According to DFT-r2SCAN, HfPdNi (I4mm) has an average volume per atom of 15.4 A^3/atom.